Calculations on a Si dangling bond (backed by three C) with added NH2 near the interface of nitrided SiO2 on the polar faces of 4H-SiC (d = 0.7 Å into 4H-SiC, interface 1, 4H-SiC (0001) (Si face)/nitrided SiO₂) with DFT (r2SCAN) (remark: one site in one model; its depth differs with its charge; this method missed its lab check) yield a N-H bond distance, charge state 0 of 1.010 Å, a harmonic N–H stretching wavenumber in charge state 0 of 3571 1/cm, an anharmonic N-H stretch LVM frequency, charge state 0 of 3426 1/cm, a harmonic ν(N-D) at q = 0 of 2609 1/cm and an anharmonically corrected N-D stretch wavenumber for charge state 0 of 2532 1/cm.